DFT results

crystal; space group; theory; result
B8Se12S3I6; P21/m, No. 11; r²SCAN+rVV10; "lowest Γ-point optical vibrational wavenumber 5 1/cm; frequency of the highest optical mode at the Γ point (LO–TO splitting included) 959 1/cm"
natisite-type TiLi2SiO5; -; r²SCAN; "lowest Γ-point optical vibrational wavenumber -27 1/cm; highest Γ-point phonon frequency without LO–TO splitting 1007 1/cm"